Crystal; Space group; Theory; Result
AgBaCu₂F₈; I4̄, #82; r2SCAN+U; "average net Bader charge per Ag atom 1.08 e; average net Bader charge per Ba atom 1.76 e; average net Bader charge per Cu atom 1.43 e; average net Bader charge per F atom -0.71 e"
PaI3Cl; C2/m; r2SCAN+rVV10; me* 21.00 m_0